DFT results

According to r2SCAN, one impact of a neutral 50 eV Ar atom on bare silicon (100) with p(2×2) dimer buckling (incident along the normal, on a line that passes 1.79 Å from Si at the top and 0.84 Å from Si 1.4 Å below the top, slab at 0 K, at the moment of the greatest force on the projectile) (remark: not checked against measurements; one trajectory, not a mean) has a potential energy (relative to the slab at rest and the projectile far away) of 15.59 eV.
At the r2SCAN level, an In atom (with a share of the trapped electrons; neighbours O at 2.04, 2.06, 2.08 and 2.13 Å; nearest metal In at 3.02 Å; 2.73 Å from the defect) at an O vacancy (charge 0; the missing O was bonded to 3 In and 1 Zn; nearest metals In at 1.8 Å, Zn at 2.4 Å, In at 2.6 Å, In at 2.7 Å and In at 3.0 Å) in indium zinc oxide (amorphous, 5 In per 1 Zn) (remark: not checked against measurements; a learned potential made the glass; it may ionize in a larger cell; with the core hole its sign may differ) shows an initial-state In 1s binding-energy shift (relative to its element's mean in the defect-free film) of 0.67 eV and an initial-state In 1s binding-energy shift (relative to the same atom without the defect) of 0.33 eV.
According to r2SCAN, N on O's site in amorphous In-Zn oxide (In:Zn = 2:1) (at an O site originally bonded to In at 2.05 Å, In at 2.10 Å, In at 2.20 Å, In at 2.34 Å) (remark: a learned potential made the glass; not checked against measurements, and a related check on crystals missed; one site in one model; in a larger cell the conduction band may take its electrons) has a transition level above valence band (+1/-1) of 1.23 eV.
At the RPBE//rev-vdW-DF2 level, the reaction Ti(CH3CH(CH3)O)3(NH3)* → Ti(CH3CH(CH3)O)3(NH2)* + H* on N/Ti-terminated TiN(100) (remark: this method puts whole depositions too far uphill) shows a reaction energy (each species adsorbed separately) of -0.67 eV.
At the transition-state theory on rev-vdW-DF2//r2SCAN+rVV10 level, tetrakis(ethylmethylamido)hafnium adsorbed on a full inhibitor layer of ethanol (bound by EtOH → C2H5O* + ½ H2; 5.7 per nm²), less one molecule per cell, on Ru(0001) (clean surface) (1.57 nm² surface unit cell, gas-phase pressure of 10 Pa) (remark: not checked against measurements; with estimated vibrations) shows a log10 of the equilibrium fractional coverage by the intact molecule, ignoring reactions (250 °C) of -11.3.
At the ωB97X-D3(BJ) level, the gas-phase insertion reaction of SiCl₂ with SiH₃N(CH₃)₂ giving CH₃N(CH₃)SiH₂SiHCl₂ shows a Si-H distance (broken bond, in the product) of 3.33 Å, a Si-H Mayer bond order (broken bond, in the product) of 0.00, a Si-Si distance (new bond in the product) of 2.33 Å, a Si-Si Mayer bond order (new bond in the product) of 0.90, a Si-H distance (new bond in the product) of 1.48 Å and a Si-H Mayer bond order (new bond in the product) of 0.94.
According to harmonic transition-state theory on rev-vdW-DF2, the reaction Mo(C6H6)2* → Mo(cyclo[CCHCHCHCHCH])(C6H6)* + H* on Mo(110) precovered with 11.4 O per nm² (lateral cell area: 1.75 nm²) (remark: this method missed its lab check on clean surfaces' barriers; the layer has a lower arrangement that the search missed; the barrier may be too high, as the path starts above the reactants' lowest state; the layer rearranges into a higher form than its reference, and a lower one may exist) has a log10 of the reaction probability per collision from the gas (300 °C, if the layer doesn't block it) of 0.0.
According to r2SCAN, an O atom (bonded to 2 In and 1 Zn; to 2 In and 2 Zn without the defect; 2.43 Å from the defect) at an O vacancy holding one H (charge +1; as H on metal; the missing O was bonded to 4 In; nearest metals In at 1.9 Å, In at 2.3 Å, In at 2.3 Å, In at 2.4 Å and In at 3.8 Å) in non-crystalline In–Ga–Zn oxide with [In]:[Ga]:[Zn] = 5:1:6 (remark: not checked against measurements; a learned potential made the glass; without the cell's charged background, about 0.2 eV higher per unit of positive charge; with the core hole its sign may differ) has an initial-state O 1s binding-energy shift (relative to its element's mean in the defect-free film) of 0.19 eV and an initial-state O 1s binding-energy shift (relative to the same atom without the defect) of 0.09 eV.
At the CCSD(T)//ωB97X-D3(BJ) level, gaseous IrClBr2 (name: dibromochloroiridium) (remark: not checked against measurements) shows a vertical ionization energy of 9.35 eV and a vertical electron affinity of 3.22 eV.
According to DD-RSH-CAM, bromine at a substitutional site (Br_C) in diamond (carbon) has a transition level above valence band (+3/+2) of 0.62 eV, a transition level below conduction band (+3/+2) of 4.94 eV, a transition level above valence band (+2/+1) of 1.73 eV, a transition level below conduction band (+2/+1) of 3.83 eV, a transition level above valence band (+1/0) of 3.20 eV and a transition level below conduction band (+1/0) of 2.36 eV.
According to PBE0-D3(BJ)//ωB97X-D3(BJ), the splitting of a free WH₆ molecule into neutral WH₅ and H fragments (remark: not checked against measurements) has a bond dissociation energy at 0 K of 2.67 eV.
According to rev-vdW-DF2, the band of the symmetric Mo-O stretch of O bonded to Mo and Zr (mixed with the skeletal bend at Zr bonded to seven O; one mode per cell) at the reacting site after the step O-H* + MoO2Cl2 → O-MoO2Cl* + HCl on hydroxylated m-ZrO₂(1̄11) with 4.5 bridging OH/nm² (A_cell = 1.3 nm²) (remark: such values missed their lab check in r2SCAN+rVV10; the product may have lower forms) has a harmonic wavenumber of 850 cm-1.
According to PBE0-D3(BJ)//ωB97X-D3(BJ), the abstraction TiCl₄(g) + CH₃(g) → TiCl₃(g) + CH₃Cl(g) (remark: the same calculation in ωB97M-V missed its lab check on transition metals' reaction enthalpies) has a reaction enthalpy at 298 K of 14.0 kJ/mol.
At the LAK + Boltzmann transport with a constant relaxation time level, antiperovskite La₃AlC (geometry optimized at the r²SCAN level) (remark: the same calculation in r2SCAN missed its lab check on Hall coefficients for a constant mean free path) shows an ordinary weak-field Hall coefficient at 295 K (negative if electron-like) of 15.2 ×10⁻¹⁰ m³/C.
According to optB86b-vdW, a monolayer of HfSe₂ stacked on an identically oriented ZrSe₂ monolayer in the AbC AbC arrangement (stacking listed bottom to top, anions in uppercase, layers strained to a common in-plane lattice constant) (remark: not checked against measurements) has a calculated band gap of 0.32 eV.
According to r2SCAN, an O atom (bonded to 1 In and 2 Ga; 2.78 Å from the defect) at an O vacancy (charge 0; the missing O was bonded to 1 In, 2 Ga and 1 Zn; nearest metals Ga at 1.6 Å, In at 1.7 Å, Ga at 2.5 Å, Zn at 2.6 Å and In at 3.8 Å) in non-crystalline In–Ga–Zn oxide with [In]:[Ga]:[Zn] = 1:2:1 (remark: such values missed their lab check; a learned potential made the glass) has a quadrupole coupling C_Q of ¹⁷O of 5.00 MHz and a field-gradient asymmetry η of 0.59.
According to r2SCAN-D4//ωB97X-D3(BJ), gas-phase negative ion formation via e⁻ + HfBr₂ → HfBr + Br⁻ (remark: not checked against measurements) has a thermochemical threshold energy at 0 K of 1.45 eV.
According to r2SCAN, the O atom (of those within 4 Å) whose 1s level changes most at interstitial H (charge -1) in amorphous InGaZnO4 of low density (5.53 g/cm³) (remark: such values missed their lab check; a learned potential made the glass; some sites include a lasting rearrangement of the glass; most sites probably have a lower form) has a size of the quadrupole coupling C_Q of ¹⁷O (mean over 31 sites) of 3.58 MHz, a size of the quadrupole coupling C_Q of ¹⁷O (lowest of 31 sites) of 0.56 MHz, a size of the quadrupole coupling C_Q of ¹⁷O (highest of 31 sites) of 5.94 MHz, a scatter (1σ) of the size of the quadrupole coupling C_Q of ¹⁷O (over 31 sites) of 1.35 MHz, a size of the quadrupole coupling C_Q of ¹⁷O (mean over the 3 sites where it's bonded to 1 Ga and 2 Zn) of 4.62 MHz and a size of the quadrupole coupling C_Q of ¹⁷O (mean over the 4 sites where it's bonded to 2 In and 1 Ga) of 4.91 MHz.
According to HSE06, an adatom of Se on the Se face on free-standing monolayer MoSSe (Janus 2H) (remark: such sites, shapes and spins missed their lab check) has a net spin moment (charge 0) of 0.0 μB and a net spin moment (charge -1) of 1 μB.
At the HSE06 on r2SCAN geometries level, the Frank partial at the edge of a vacancy-type faulted loop in gallium phosphide in F4̄3m, no. 216 (1/3⟨111⟩ partial dislocation, line along ⟨110⟩, fault in the (111) plane, core configuration of lowest energy found, periodic dipoles with 17 Å between cores) (remark: this method missed its lab check) shows a highest filled level above the bulk valence band (over both cores, with a bulk gap of 2.23 eV) of 0.27 eV and a lowest empty level above the bulk valence band (over both cores, with a bulk gap of 2.23 eV) of 1.75 eV.
At the scalar-relativistic PBE0 level, a neutral Te atom interacting with a second neutral Te atom in vacuum (lowest electronic state found, relative to the separated-atom limit) (remark: not checked against measurements) shows an interaction energy (0.8 Å apart) of 778.0 eV, an interaction energy (0.9 Å apart) of 495.2 eV, an interaction energy (1 Å apart) of 315.8 eV, an interaction energy (1.1 Å apart) of 204.9 eV, an interaction energy (1.2 Å apart) of 135.7 eV and an interaction energy (1.3 Å apart) of 91.39 eV.
According to r2SCAN on r2SCAN+rVV10 geometries, a free-standing (010) slab of monoclinic (P21/c) HfO₂ with 6 cation layers (biaxial strain ε = +3%, bare surfaces) (remark: not checked against measurements) has a surface energy (mean of both faces, relative to the equally strained crystal) of 1.75 J/m², an energy relative to the bulk monoclinic (P21/c) phase without strain of 548.3 meV per cation, an energy of the equally strained crystal that it was cut from relative to the bulk monoclinic (P21/c) phase without strain of 38.6 meV per cation and a magnitude of the difference between its faces' vacuum levels of 0.00 eV.
According to r2SCAN, BaPdAs in P6̄m2, no. 187 (remark: without dispersion, so weakly bound layers or chains may lie too far apart) has a lattice constant a of 4.357 Å and a lattice constant c of 4.782 Å.
At the rev-vdW-DF2 level, the reaction CHCHCCHC* + O* → CCHCCHC* + OH* on Rh(111) (remark: not checked against measurements) shows a reaction energy (each species adsorbed separately) of 0.59 eV.